formula	symmetry	system	functional	remark	result
α-quartz SiO2	P3221	interstitial Fe, in its lowest form at each charge	hybrid DFT (HSE06)	not checked against measurements	relaxation volume in charge state +1 with the Fermi level at the valence band maximum 12.1 Å^3; V_rel (q = +1, E_F = CBM) 29.0 Å^3
Ge (germanium)	-	nitrogen-oxygen pair (N_Ge–O_i), energetically preferred configuration in each charge state	DFT (r2SCAN)	-	relaxation volume in charge state +1 with the Fermi level at the valence band maximum -11.4 Å^3; V_rel (q = +1, E_F = CBM) -3.9 Å^3; (dE_f/dε_∥)_min over orientations, (001) biaxial strain, tension positive, q = +1, E_F = E_VBM 53 meV/%; biaxial strain coefficient of the defect formation energy ((001) plane, tensile positive), highest value over all orientations, charge state +1, Fermi energy at the valence-band edge 73 meV/%; minimum ∂E_form/∂ε over orientations, uniaxial tension along [110] with lateral relaxation, charge state +1, Fermi level at E_v -5 meV/%; strain coefficient of the formation energy (tension positive) for uniaxial loading along [110] with free lateral relaxation, most positive over orientations, charge +1, Fermi level at E_V 70 meV/%
Si (silicon)	-	manganese interstitial, energetically preferred configuration in each charge state	DFT (r2SCAN)	-	Ω_rel at q = 0 2.1 Å^3; dE_f/dε for biaxial strain in the (001) plane, tension positive, q = 0 -16 meV/%; rate of change of the formation energy with uniaxial-stress tensile strain along [110], q = 0, lowest value over orientations -14 meV/%; dE_f/dε for uniaxial stress ∥ [110] (ε > 0 in tension, q = 0, max. over orientations) 0 meV/%
rock-salt TiC	Fm-3m	Ni on Ti's site	RPBE	not checked against measurements	defect relaxation volume -2.7 Å^3; biaxial strain coefficient of the formation energy, (001) plane, tensile strain positive 60 meV/%; strain coefficient of the formation energy for uniaxial stress along [100], tension positive 24 meV/%
zinc-blende SiGe	F-43m	interstitial Zn, an ordered alloy, in the lowest form on its migration path	DFT (PBEsol)	not checked against measurements	Ω_rel at q = 0 12.7 Å^3
GaN (gallium nitride)	-	palladium atom occupying a gallium lattice site, energetically preferred configuration in each charge state	DFT (r2SCAN)	not checked against measurements	Ω_rel at q = 0 5.5 Å^3; dE_f/dε for biaxial strain in the (001) plane, tension positive, q = 0 -99 meV/%; strain coefficient of the formation energy for uniaxial stress along [100], tension positive, charge state q = 0 -33 meV/%
3C-silicon carbide	-	germanium interstitial, at the global minimum of its migration energy profile	DFT (r2SCAN)	a rival form or path lies close; not checked against measurements	Ω_rel at q = 0 24.3 Å^3
alpha-Al2O3	R-3c	interstitial H next to interstitial H, in its lowest form at each charge	DD-r2SCAN	not checked against measurements	relaxation volume in charge state +2 with the Fermi level at the valence band maximum 7.8 Å^3; V_rel (q = +2, E_F = CBM) 23.9 Å^3; rate of change of the formation energy with equibiaxial tensile strain in (001), charge +2, Fermi level at the top of the valence band 36 meV/%; minimum ∂E_form/∂ε over orientations, uniaxial tension along [100] with lateral relaxation, charge state +2, Fermi level at E_v -6 meV/%; strain coefficient of the formation energy (tension positive) for uniaxial loading along [100] with free lateral relaxation, most positive over orientations, charge +2, Fermi level at E_V 22 meV/%
Pd-Al compound PdAl	P213	aluminum-site vacancy	DFT (r2SCAN)	-	point-defect relaxation volume from a 216-site supercell calculation -4.5 Å^3; vacancy-to-nearest-Pd distance 2.55 Å
Ru (ruthenium)	P63/mmc	migration of the oxygen interstitial, at the highest-energy transition state for diffusion along [001], O coordinated by 3 Ru	DFT (r2SCAN)	rough, from a coarse k-mesh	defect relaxation volume 11.0 Å^3
AlN (aluminum nitride)	-	platinum atom occupying an aluminum lattice site, energetically preferred configuration in each charge state	DD-r2SCAN	not checked against measurements	Ω_rel at q = 0 7.7 Å^3; dE_f/dε for biaxial strain in the (001) plane, tension positive, q = 0 -129 meV/%; strain coefficient of the formation energy for uniaxial stress along [100], tension positive, charge state q = 0 -46 meV/%
zinc-blende AlAs	F-43m	Al on As's site, in its lowest form at each charge	DFT (r2SCAN)	not checked against measurements	relaxation volume in charge state -1 with the Fermi level at the valence band maximum 10.8 Å^3; V_rel (q = -1, E_F = CBM) 13.9 Å^3; (dE_f/dε_∥)_min over orientations, (001) biaxial strain, tension positive, q = -1, E_F = E_VBM -66 meV/%; biaxial strain coefficient of the defect formation energy ((001) plane, tensile positive), highest value over all orientations, charge state -1, Fermi energy at the valence-band edge -28 meV/%; minimum ∂E_form/∂ε over orientations, uniaxial tension along [110] with lateral relaxation, charge state -1, Fermi level at E_v -33 meV/%; strain coefficient of the formation energy (tension positive) for uniaxial loading along [110] with free lateral relaxation, most positive over orientations, charge -1, Fermi level at E_V -14 meV/%
cubic diamond (carbon)	-	nitrogen-silicon pair (N_C–Si_C), energetically preferred configuration in each charge state	DFT (r2SCAN)	-	relaxation volume in charge state +1 with the Fermi level at the valence band maximum 8.5 Å^3; V_rel (q = +1, E_F = CBM) 9.4 Å^3; rate of change of the formation energy with equibiaxial tensile strain in (001), charge +1, Fermi level at the top of the valence band -429 meV/%; minimum ∂E_form/∂ε over orientations, uniaxial tension along [110] with lateral relaxation, charge state +1, Fermi level at E_v -223 meV/%; strain coefficient of the formation energy (tension positive) for uniaxial loading along [110] with free lateral relaxation, most positive over orientations, charge +1, Fermi level at E_V -200 meV/%
cubic Sc2O3	Ia-3	N on O's site, in its lowest form at each charge	DFT (r2SCAN)	not checked against measurements	Ω_rel at q = 0 2.3 Å^3
NbAl3 (niobium trialuminide)	I4/mmm	F bound to the Al vacancy, lowest in energy of the symmetry-distinct Al sites, F coordination: 1 Al + 2 Nb	DFT (r2SCAN)	rough, from a coarse k-mesh	defect relaxation volume 2.7 Å^3
bixbyite indium oxide	Ia-3	osmium atom occupying an indium lattice site, energetically preferred configuration in each charge state	DFT (r2SCAN)	not checked against measurements	relaxation volume in charge state +2 with the Fermi level at the valence band maximum -2.8 Å^3; V_rel (q = +2, E_F = CBM) 8.0 Å^3
HfZrO4 (HZO)	Pc	zinc interstitial, ordered alloy, at the energy minimum of the migration path	DFT (PBEsol)	a rival form or path lies close; not checked against measurements	Ω_rel at q = 0 11.5 Å^3
beta-silicon nitride	-	aluminum-vacancy pair (Al_Si–V_N), energetically preferred configuration in each charge state	DFT (r2SCAN)	not checked against measurements	Ω_rel at q = 0 -0.1 Å^3; dE_f/dε for biaxial strain in the (001) plane, tension positive, q = 0 50 meV/%; rate of change of the formation energy with uniaxial-stress tensile strain along [100], q = 0, lowest value over orientations -10 meV/%; dE_f/dε for uniaxial stress ∥ [100] (ε > 0 in tension, q = 0, max. over orientations) 35 meV/%
tetragonal rutile tin dioxide	-	nitrogen-vacancy pair (N_O–V_O), energetically preferred configuration in each charge state	DFT (r2SCAN)	not checked against measurements	relaxation volume in charge state +2 with the Fermi level at the valence band maximum 3.7 Å^3; V_rel (q = +2, E_F = CBM) 20.9 Å^3
baddeleyite-type hafnium oxide	-	carbon-carbon pair (C_O–C_O), energetically preferred configuration in each charge state	DD-r2SCAN	not checked against measurements	Ω_rel at q = 0 8.4 Å^3; dE_f/dε for biaxial strain in the (001) plane, tension positive, q = 0 -47 meV/%; strain coefficient of the formation energy for uniaxial stress along [100], tension positive, charge state q = 0 17 meV/%
C11b molybdenum disilicide	-	hafnium atom occupying a molybdenum lattice site	DFT (PBEsol)	not checked against measurements	defect relaxation volume 6.6 Å^3; biaxial strain coefficient of the formation energy, (001) plane, tensile strain positive -87 meV/%; strain coefficient of the formation energy for uniaxial stress along [100], tension positive -32 meV/%
InGaZnO4 (IGZO)	P2/m	hafnium-zinc pair (Hf_In–Zn_Ga), ordered cation arrangement, most stable geometry at each charge q	DFT (r2SCAN)	not checked against measurements	Ω_rel at q = 0 1.2 Å^3; dE_f/dε for biaxial strain in the (001) plane, tension positive, q = 0 -17 meV/%; strain coefficient of the formation energy for uniaxial stress along [100], tension positive, charge state q = 0 -6 meV/%
Ru-Al compound Ru2Al3	I4/mmm	silicon atom occupying a ruthenium lattice site	DFT (r2SCAN)	-	point-defect relaxation volume from a 245-site supercell calculation 2.4 Å^3; minimum interatomic distance between the defect atom and Ru 2.65 Å; off-center displacement of the Si defect atom 0.13 Å
InP (indium phosphide)	-	germanium atom occupying a phosphorus lattice site, energetically preferred configuration in each charge state	hybrid DFT (HSE06)	-	Ω_rel at q = 0 7.9 Å^3; dE_f/dε for biaxial strain in the (001) plane, tension positive, q = 0 -32 meV/%; rate of change of the formation energy with uniaxial-stress tensile strain along [110], q = 0, lowest value over orientations -33 meV/%; dE_f/dε for uniaxial stress ∥ [110] (ε > 0 in tension, q = 0, max. over orientations) 1 meV/%
Ag	Fm-3m	Hf on Ag's site	DFT (r2SCAN)	-	point-defect relaxation volume from a 216-site supercell calculation 3.9 Å^3; minimum interatomic distance between the defect atom and Ag 2.92 Å; Bader charge of the Hf defect atom 1.64 e
GaP	F-43m	Bi on P's site at the intrinsic stacking fault on (111), charge 0	r2SCAN (VASP)	-	ΔV_rel at a site remote from the fault plane 17.6 Å^3
hafnon (hafnium silicate)	-	fluorine-vacancy pair (F_O–V_O), energetically preferred configuration in each charge state	DFT (r2SCAN)	not checked against measurements	relaxation volume in charge state +3 with the Fermi level at the valence band maximum 4.9 Å^3; V_rel (q = +3, E_F = CBM) 16.8 Å^3; rate of change of the formation energy with equibiaxial tensile strain in (001), charge +3, Fermi level at the top of the valence band -98 meV/%; minimum ∂E_form/∂ε over orientations, uniaxial tension along [100] with lateral relaxation, charge state +3, Fermi level at E_v -85 meV/%; strain coefficient of the formation energy (tension positive) for uniaxial loading along [100] with free lateral relaxation, most positive over orientations, charge +3, Fermi level at E_V -8 meV/%
Al (aluminum)	-	boron interstitial, at the global minimum of its migration energy profile	DFT (r2SCAN)	the same calculation in PBEsol missed its lab check	defect relaxation volume 11.0 Å^3
β-Ga2O3	C2/m	interstitial O next to interstitial O, in its lowest form at each charge	DD-r2SCAN	not checked against measurements	relaxation volume in charge state +2 with the Fermi level at the valence band maximum 15.0 Å^3; V_rel (q = +2, E_F = CBM) 29.3 Å^3; rate of change of the formation energy with equibiaxial tensile strain in (001), charge +2, Fermi level at the top of the valence band -196 meV/%; formation energy change per unit tensile strain under [100] uniaxial stress, q = +2, E_F at the valence band maximum 2 meV/%
argutite (germanium dioxide)	-	aluminum-hydrogen pair (Al_Ge–H_i), energetically preferred configuration in each charge state	hybrid DFT (HSE06)	not checked against measurements	Ω_rel at q = 0 2.1 Å^3; dE_f/dε for biaxial strain in the (001) plane, tension positive, q = 0 -60 meV/%; rate of change of the formation energy with uniaxial-stress tensile strain along [100], q = 0, lowest value over orientations -51 meV/%; dE_f/dε for uniaxial stress ∥ [100] (ε > 0 in tension, q = 0, max. over orientations) 18 meV/%
monoclinic zirconia	-	arsenic atom occupying a zirconium lattice site, energetically preferred configuration in each charge state	hybrid DFT (HSE06)	not checked against measurements	relaxation volume in charge state -1 with the Fermi level at the valence band maximum 5.6 Å^3; V_rel (q = -1, E_F = CBM) 6.2 Å^3; rate of change of the formation energy with equibiaxial tensile strain in (001), charge -1, Fermi level at the top of the valence band -95 meV/%; formation energy change per unit tensile strain under [100] uniaxial stress, q = -1, E_F at the valence band maximum -83 meV/%
Pd-Al compound Pd2Al3	P-3m1	palladium antisite on the aluminum site, Al 2d site	DFT (r2SCAN)	-	point-defect relaxation volume from a 180-site supercell calculation 1.5 Å^3; minimum interatomic distance between the defect atom and Al 2.65 Å; off-center displacement of the Pd defect atom 0.07 Å; Bader charge of the Pd defect atom -0.89 e